First-principles data

Task: estimate the r2SCAN meta-GGA result for BiSc2RuO8 (Cmmm, #65).
Answer: EFG Vzz (Bi) 34.5 ×10²¹ V/m², EFG asymmetry parameter η at the Bi site 0.24, absolute value of eQV_zz/h at the bismuth nucleus 352 MHz, highest Bi NQR frequency 58.4 MHz, EFG Vzz (Sc) -1.44 ×10²¹ V/m² and EFG asymmetry parameter η at the Sc site 0.87

Q: What does r2SCAN+rVV10 give for SrRu4Bi12 (Im-3, #204)?
A: The EFG Vzz (Sr) is 0.00 ×10²¹ V/m², the EFG Vzz (Ru) is 4.17 ×10²¹ V/m², the EFG asymmetry parameter η at the Ru site is 0.00, the absolute value of eQV_zz/h at the ruthenium nucleus is 46.4 MHz, the highest Ru NQR frequency is 13.9 MHz and the EFG Vzz (Bi) is -44.8 ×10²¹ V/m².

Q: What does r2SCAN meta-GGA give for VRhIrPt (Pmmm, #47)?
A: The EFG Vzz (V) is 0.85 ×10²¹ V/m², the EFG asymmetry parameter η at the V site is 0.84, the absolute value of eQV_zz/h at the vanadium nucleus is 1.06 MHz, the highest V NQR frequency is 0.210 MHz, the EFG Vzz (Rh) is 1.65 ×10²¹ V/m² and the EFG asymmetry parameter η at the Rh site is 0.70.

Q: What does r2SCAN meta-GGA give for BaCu(SeO3)2 (C2/c, #15)?
A: The EFG Vzz (Ba) is -5.35 ×10²¹ V/m², the EFG asymmetry parameter η at the Ba site is 0.64, the absolute value of eQV_zz/h at the barium nucleus is 30.5 MHz, the highest Ba NQR frequency is 16.3 MHz, the EFG Vzz (Cu) is -5.65 ×10²¹ V/m² and the EFG asymmetry parameter η at the Cu site is 0.29.

Q: What does r2SCAN meta-GGA give for ordered Ba0.5Ca0.5MgIn (P-3m1, #164)?
A: The EFG Vzz (Ba) is -4.05 ×10²¹ V/m², the EFG asymmetry parameter η at the Ba site is 0.00, the absolute value of eQV_zz/h at the barium nucleus is 23.1 MHz, the highest Ba NQR frequency is 11.6 MHz, the EFG Vzz (Ca) is 0.43 ×10²¹ V/m² and the EFG asymmetry parameter η at the Ca site is 0.00.

Q: What does r2SCAN meta-GGA give for CrMnFe2 (Immm, #71)?
A: The EFG Vzz (Cr) is 2.36 ×10²¹ V/m², the EFG asymmetry parameter η at the Cr site is 0.89, the absolute value of eQV_zz/h at the chromium nucleus is 8.57 MHz, the highest Cr NQR frequency is 4.82 MHz, the EFG Vzz (Mn) is -4.44 ×10²¹ V/m² and the EFG asymmetry parameter η at the Mn site is 0.71.

Q: What does r2SCAN+rVV10 give for C3HO6Tb (Pnma)?
A: The EFG Vzz (H) is 2.46 ×10²¹ V/m², the EFG asymmetry parameter η at the H site is 0.05, the absolute value of eQV_zz/h at the hydrogen nucleus is 0.170 MHz and the highest H NQR frequency is 0.129 MHz.

Task: estimate the r2SCAN+rVV10 result for C18H32CuN2O8P2 (P-1).
Answer: EFG Vzz (N) -6.17 ×10²¹ V/m², EFG asymmetry parameter η at the N site 0.21, absolute value of eQV_zz/h at the nitrogen nucleus 3.05 MHz, highest N NQR frequency 2.45 MHz, EFG Vzz (Cu) -14.4 ×10²¹ V/m² and EFG asymmetry parameter η at the Cu site 0.11

Task: estimate the r2SCAN meta-GGA result for Pd8PtTe2 (C2/m, #12).
Answer: EFG Vzz (Te) -5.63 ×10²¹ V/m² and EFG asymmetry parameter η at the Te site 0.79

Task: estimate the r2SCAN meta-GGA result for PdPtCuSn (I-4m2, #119).
Answer: EFG Vzz (Pd) 4.98 ×10²¹ V/m², EFG asymmetry parameter η at the Pd site 0.00, absolute value of eQV_zz/h at the palladium nucleus 79.5 MHz, highest Pd NQR frequency 23.9 MHz, EFG Vzz (Cu) -3.15 ×10²¹ V/m² and EFG asymmetry parameter η at the Cu site 0.00

Task: estimate the r2SCAN meta-GGA result for LuAg5F8 (I-4, #82).
Answer: EFG Vzz (Lu) -2.58 ×10²¹ V/m², EFG asymmetry parameter η at the Lu site 0.00, absolute value of eQV_zz/h at the lutetium nucleus 218 MHz and highest Lu NQR frequency 46.7 MHz

Q: What does r2SCAN meta-GGA give for Sc4Co2RuGa (R-3m, #166)?
A: The EFG Vzz (Co) is -1.00 ×10²¹ V/m², the EFG asymmetry parameter η at the Co site is 0.06, the absolute value of eQV_zz/h at the cobalt nucleus is 10.2 MHz, the highest Co NQR frequency is 2.18 MHz, the EFG Vzz (Ru) is 3.18 ×10²¹ V/m² and the EFG asymmetry parameter η at the Ru site is 0.27.

Q: What does r2SCAN meta-GGA give for Sc5GeS5 (C2/m, #12)?
A: The EFG Vzz (Ge) is -1.08 ×10²¹ V/m², the EFG asymmetry parameter η at the Ge site is 0.93, the absolute value of eQV_zz/h at the germanium nucleus is 5.14 MHz and the highest Ge NQR frequency is 0.792 MHz.

Task: estimate the r2SCAN meta-GGA result for FeNiPd4 (Cmmm, #65).
Answer: EFG Vzz (Fe) -1.69 ×10²¹ V/m², EFG asymmetry parameter η at the Fe site 0.17, EFG Vzz (Ni) -3.12 ×10²¹ V/m², EFG asymmetry parameter η at the Ni site 0.23, absolute value of eQV_zz/h at the nickel nucleus 12.2 MHz and highest Ni NQR frequency 6.17 MHz

Q: What does r2SCAN meta-GGA give for MnPa2SeS4 (C2/m, #12)?
A: The EFG Vzz (Mn) is -1.65 ×10²¹ V/m², the EFG asymmetry parameter η at the Mn site is 0.32, the absolute value of eQV_zz/h at the manganese nucleus is 13.1 MHz, the highest Mn NQR frequency is 3.87 MHz, the EFG Vzz (Se) is -8.63 ×10²¹ V/m² and the EFG asymmetry parameter η at the Se site is 0.12.

Q: What does r2SCAN+rVV10 give for Na2BiCl6 (C2/m, #12)?
A: The EFG Vzz (Na) is 0.24 ×10²¹ V/m², the EFG asymmetry parameter η at the Na site is 0.42, the absolute value of eQV_zz/h at the sodium nucleus is 0.610 MHz, the highest Na NQR frequency is 0.314 MHz, the EFG Vzz (Bi) is 4.44 ×10²¹ V/m² and the EFG asymmetry parameter η at the Bi site is 0.51.

Task: estimate the r2SCAN meta-GGA result for AgCrHfS4 (Imma).
Answer: EFG Vzz (Hf) -10.1 ×10²¹ V/m², EFG asymmetry parameter η at the Hf site 0.35, absolute value of eQV_zz/h at the hafnium nucleus 821 MHz and highest Hf NQR frequency 174 MHz

Q: What does r2SCAN meta-GGA give for SrNbNiAs2 (I-4m2, #119)?
A: The EFG Vzz (As) is 10.3 ×10²¹ V/m², the EFG asymmetry parameter η at the As site is 0.60, the absolute value of eQV_zz/h at the arsenic nucleus is 77.7 MHz and the highest As NQR frequency is 41.1 MHz.

Task: estimate the r2SCAN meta-GGA result for Fe5Co2Ni3 (C2/m, #12).
Answer: EFG Vzz (Co) 1.81 ×10²¹ V/m², EFG asymmetry parameter η at the Co site 0.03, absolute value of eQV_zz/h at the cobalt nucleus 18.4 MHz and highest Co NQR frequency 3.94 MHz

Task: estimate the r2SCAN meta-GGA result for Y2Os2Ge2B (C2/m).
Answer: EFG Vzz (Y) -1.87 ×10²¹ V/m², EFG asymmetry parameter η at the Y site 0.79, EFG Vzz (Ge) 10.1 ×10²¹ V/m², EFG asymmetry parameter η at the Ge site 0.92, absolute value of eQV_zz/h at the germanium nucleus 48.0 MHz and highest Ge NQR frequency 7.42 MHz

Task: estimate the r2SCAN+rVV10 result for KAg2Zn2Cl7 (R32, #155).
Answer: EFG Vzz (K) -1.40 ×10²¹ V/m², EFG asymmetry parameter η at the K site 0.00, absolute value of eQV_zz/h at the potassium nucleus 2.05 MHz, highest K NQR frequency 1.02 MHz, EFG Vzz (Ag) 15.5 ×10²¹ V/m² and EFG asymmetry parameter η at the Ag site 0.00

Q: What does r2SCAN meta-GGA give for Rb2BaOsO6 (R-3, #148)?
A: The EFG Vzz (Rb) is 0.116 ×10²¹ V/m², the EFG asymmetry parameter η at the Rb site is 0.00, the absolute value of eQV_zz/h at the rubidium nucleus is 0.373 MHz, the highest Rb NQR frequency is 0.186 MHz, the EFG Vzz (Ba) is 0.41 ×10²¹ V/m² and the EFG asymmetry parameter η at the Ba site is 0.00.

Task: estimate the r2SCAN meta-GGA result for CaGa4 (C2/m, #12).
Answer: EFG Vzz (Ca) 0.73 ×10²¹ V/m², EFG asymmetry parameter η at the Ca site 0.23, absolute value of eQV_zz/h at the calcium nucleus 0.720 MHz and highest Ca NQR frequency 0.154 MHz

Task: estimate the r2SCAN meta-GGA result for Hf6CrAs2 (P-62m).
Answer: EFG Vzz (Cr) 5.09 ×10²¹ V/m², EFG asymmetry parameter η at the Cr site 0.00, absolute value of eQV_zz/h at the chromium nucleus 18.4 MHz, highest Cr NQR frequency 9.22 MHz, EFG Vzz (As) -1.23 ×10²¹ V/m² and EFG asymmetry parameter η at the As site 0.14